[LDA] monoclinic Sn3HfS2Se6 in P2/m, Te_S, 1 out of 4: calculated E_LUMO − E_HOMO = 0.000 eV
[PET-OMat-S (machine-learned potential)] InAlGa4PAs5 in Cm: heat of formation = -0.34 eV per atom
[GGA-PBEsol] monoclinic InCu3P2O8 in C2/m: calculated energy band gap = 0.52 eV
[MS1] SnSe3 in P21/m, (100) surface, 5.6 Å film: electron affinity χ = 4.28 eV
[BEEF-vdW] tetragonal Ru2YGe2 in I4/mmm, (100) surface plane, d_slab = 8.4 Å: work function φ = 4.51 eV
[revTPSS] trigonal Sn2TeS6 in P-31m, 2D sheet, 2-layer slab: electron affinity χ = 4.90 eV
[LDA] stannite ZnCu2SiTe4: calculated E_LUMO − E_HOMO = 0.179 eV
[PET-OMAD-S (machine-learned potential)] tetragonal Rh2ScSi in I4/mmm: lowest optical-branch frequency at the BZ center (negative for an imaginary mode) = 134.5 cm-1
[TM] tetragonal Hf2ScSi2 in P4/mbm, (100) surface plane, d_slab = 7.0 Å: calculated energy band gap = 0.00 eV
[HSE06] monoclinic Cd2Rb2OSe2 in C2/m, neutral V_O, simulation box of 28 atoms: calculated largest gap near EF = 2.397 eV, calculated E_LUMO − E_HOMO = 2.397 eV
[HSE06] tetragonal V2BaP2 in I4/mmm, S_P, 1 out of 10: electronic DOS in a window of about ±0.4 eV centered on the Fermi energy = 0.459 states/eV per atom
[PET-OMAD-S (machine-learned potential)] SrMg2AuGa in I4mm: heat of formation = -0.47 eV per atom
[r²SCAN] Cd2ZnSSe2 in P3m1, (11-20) surface, 8.3 Å film: VBM depth below vacuum = 6.10 eV
[HSE06+D3] monoclinic ordered GaTe0.5S0.5 in C2/m: calculated energy band gap = 1.43 eV
[vdW-DF-C09] TaMo10 in C2/m, (100) surface, 5.6 Å film: electronic DOS in a window of about ±0.2 eV centered on the Fermi energy = 1.062 states/eV per atom
[PBEsol+DMFT] CsVP2S7 in C2: maximum long-time d-shell magnetic moment in the paramagnetic phase = 2.052 μB, max. instantaneous d moment = 2.357 μB
[r²SCAN] monoclinic Ga2Pt7Ba3 in C2/m, (100) surface plane, d_slab = 4.6 Å: work function φ = 3.09 eV
[HSE06] orthorhombic Cd3MgSeTe3 in Pmm2, neutral V_Cd (site 2 of 3), 32-atom host supercell, chemical potentials taken from the elemental phases (remark: doubtful: it includes the strain energy of another functional's geometry): formation energy = 3.83 eV
[r²SCAN] Mn2GeI6, neutral V_Mn in a sheet, simulation box of 36 atoms (remark: not the ground state): work function φ = 6.03 eV
[WC] MnRhPtAl in F-43m, (110) surface, 6.4 Å film (remark: doubtful: it includes the strain energy of another functional's geometry): surface energy σ = 1.83 J/m^2
[HSE06] trigonal Hf3Sc2N4 in P-3m1, (10-10) surface plane, d_slab = 5.5 Å: electronic DOS in a window of about ±0.2 eV centered on the Fermi energy = 0.374 states/eV per atom
[HSE06] Hg2SiS4 in I-4, Bi substituting for Hg (site 2 of 2), 1 in 10: calculated largest gap near EF = 1.905 eV, calculated E_LUMO − E_HOMO = 0.000 eV
[r2SCAN+SOC] orthorhombic Ca5Ge3H in Fmmm, Bi_Ge (9-fold site), 1 out of 12: electronic DOS in a window of about ±0.4 eV centered on the Fermi energy = 0.430 states/eV per atom
[WC] tetragonal CdCu2SiS4 in I-42m, (100) surface plane, d_slab = 13.5 Å (remark: doubtful: it includes the strain energy of another functional's geometry): surface energy σ = 0.87 J/m^2
[SCAN+rVV10] tetragonal chromium monosilicide in P4/nmm, (101) surface plane, d_slab = 10.3 Å (remark: doubtful: it includes the strain energy of another functional's geometry): surface energy σ = 3.07 J/m^2
[HSE06] AgZnGaSe3 in Cm, (010) surface, 10.0 Å film: surface energy σ = 0.26 J/m^2
[r²SCAN] cubic La2CaO4 in Fd-3m, neutral V_La, simulation box of 28 atoms: net spin magnetic moment per cell = 3 μB, maximum atom-resolved spin moment = 0.355 μB
[WC] monoclinic WSTe in Pm: CBM effective mass = 0.54 m_e
[HSE06] hexagonal Ru2Mo in P63/mmc, (0001) surface plane, d_slab = 6.5 Å (remark: doubtful: it includes the strain energy of another functional's geometry): surface energy σ = 2.21 J/m^2
[HSE06] MoI3 in Pmmn, Se substituting for I (site 2 of 4), 1 in 24 (remark: doubtful: the cell may not be fully relaxed): maximum atom-resolved spin moment = 2.378 μB
[N12] triclinic Sn8Ni3CoPd2 in P1 (remark: doubtful: it includes the strain energy of another functional's geometry): formation energy referenced to the C2/m phases of PdNi2Sn4 and PdCo2Sn4 = -0.130 meV/atom
[r²SCAN] Ag5Pd3 in C2/m: volume per atom = 16.3 Å3/atom